Compound, Space group, Case, Theory, Directionally averaged hole effective mass (harmonic mean) [m₀], E_strain [meV/atom], Applied uniaxial stress (σ > 0 for tension) [GPa]
Ga2AlIn2P4As, Cm, "+2.4% uniaxial strain along [100], other dimensions held", PBEsol, 0.169, 5.363, 3.200